formula & symmetry & case & method & result & experiment \\
\hline
Nd2Zn3Tl3 & Pmmm & -1.6% biaxial strain in the (010) plane & PBE & average DOS within approximately ±0.2 eV of the Fermi level 1.247 states/eV per atom; spin polarization P close to the Fermi level 43.36 %; maximum spin magnetic moment on a single atom 3.168 μB; E_strain 2.919 meV per atom; mean in-plane stress (negative in compression) -1.208 GPa & - \\
wurtzite GaAs & P63mc & -2.25% uniaxial strain along [11-20] & bond-order (force field) & E_strain 3.941 meV per atom; uniaxial stress σ (positive in tension) -2.460 GPa & - \\
NaCl-type SnS & - & - & PBEsol & formation enthalpy -0.46 eV per atom & SnS (Pnma): formation enthalpy -100 kJ/mol (298 K) \\
InScAl₂N₄ & P3m1 & +1% (101̄0) biaxial strain & rVV10 & atomic volume 13.2 Å³/atom & - \\